Calculated properties

Compound  Space group  Theory  C33 [GPa]  C44 [GPa]  ħω_p (directional average) [eV]  ab-plane unscreened plasma frequency [eV]  Drude plasma energy ħω_p along the c axis [eV]  ρ × λ (directional average) [10⁻¹⁶ Ω m²]
HfTi2CN2  P-3m1  DFT-PBEsol  488.9  205.2  6.081  6.481  5.187  9.221